orthorhombic LiBe₂BO₄(010) (Pnma, orthorhombic) by r²SCAN => E_vac − E_VBM 6.22 eV
rhombohedral Pt₄GeAs₇ (R3, rhombohedral) by r²SCAN => formation energy per atom -0.54 eV per atom